DFT results

formula  space group  system  functional  remark  reduction in lattice thermal conductivity at 300 K [%]  additional thermal resistivity at 300 K [m K/kW]
alpha-Ga2O3  R-3c  interstitial Zn, charge +2, no free-carrier scattering, 1e20 defects/cm³, averaged over directions  PBEsol (partly with r2SCAN force constants) + T-matrix and Boltzmann transport  the same calculation in r2SCAN missed its lab check on dopants that give free carriers; the defect's scattering is probably a little low  20  17
zinc-blende BP  F-43m  N_i defect, 1E20 defects/cc, defect charge -1, free-carrier scattering off  PBEsol (partly with r2SCAN force constants) + T-matrix and Boltzmann transport  the same calculation in r2SCAN missed its lab check on dopants that give free carriers; may not be converged in the phonon mesh; from a small supercell, whose images affect the defect strongly; rough, as an atom is too loosely held to be harmonic  47  1.8